trigonal Na<sub>2</sub>ThAs<sub>2</sub> in P-3m1, No. 164, ε<sub>biax</sub> = -1.2% in the (11-20) plane / PBEsol / lowest optical phonon frequency at Γ (imaginary shown as negative) 109.2 cm⁻¹
hexagonal MoVTe<sub>4</sub> in P-6m2, No. 187, uniaxial [1-100] strain of -4.5% / r2SCAN+rVV10 / avg. transverse strain ε<sub>T</sub> 1.191 %